DFT results

According to r2SCAN, polar orthorhombic (Pca21) HfO2 with In on 6.25% of the cation sites and compensating vacancies on 1.56% of the O sites ((001) film, -2% biaxial strain, Hf30In2O63 SQS cell, homogeneous polarization switching via the tetragonal phase) (remark: not checked against measurements) has a polarization switching barrier of 65.3 meV per formula unit, an energy difference between the reversed and initial states at fixed dopant positions of -3.5 meV per formula unit and a P_s along c (ΔP/2) of 54.3 μC/cm2. According to harmonic transition-state theory on r²SCAN+rVV10//rev-vdW-DF2, the reaction Ru(acac)2(CO)2* → Ru(CH3C(O)CHC(CH2)O)(acac)(CO)2* + H* on Ru(0001) precovered with 5.0 CH3 per nm² (1.59 nm² cell, acac: acetylacetonate) (remark: the same calculation in rev-vdW-DF2 missed its lab check on clean surfaces' barriers; any barrier to entering the layer is left out; may be too fast, as any rise to the separated fragments isn't counted) has a log10(s_r) at 300 °C, with s_r the reactive sticking coefficient without blocking by the layer of 0.0.